crystal; space group; theory; wavenumber of the lowest-lying optical phonon at the Brillouin zone centre (negative if imaginary) [1/cm]
CoZn5; R32; HSE06; 99.59